Crystal & Symmetry & Case & Functional & Result \\
\hline
WGeSi & I4mm & (100) surface, 8.1 Å film & PBEsol & average nearest-neighbor distance 2.577 Å; film thickness (nucleus to nucleus) 6.681 Å; minimum nearest-neighbour distance 2.505 Å \\
ZrN(10$\bar{1}$0) slab & #194 & 5.5 Å film & PBEsol & specific surface energy 2.28 J/m² \\
Sc$_6$In$_2$CN & #225 & - & r²SCAN & bulk elastic modulus 109 GPa \\
B3P2As & I-4m2 & - & MS2 & calculated widest band gap in the vicinity of the Fermi level 1.530 eV; calculated highest occupied to lowest unoccupied eigenvalue gap 1.530 eV \\